r2SCAN-L predicts that TaZr4Zn3 [P4/mmm, no. 123] has a mean density of states in a window of roughly ±0.2 eV centred on EF of 0.832 states/eV per atom.
r2SCAN+rVV10 gives Pd9Al2Cd [P-3m1] a mean density of states in a window of roughly ±0.4 eV centred on EF of 0.760 states/eV per atom.